* Al self-diffusion along the symmetric Σ5 [001] tilt boundary with (210) boundary plane in fcc Al: DFT (PBEsol) (remark: the same calculation in r2SCAN missed its lab check; may depend on the cell's width) energy barrier for migration of aluminum self-interstitials parallel to [1-20] 0.60 eV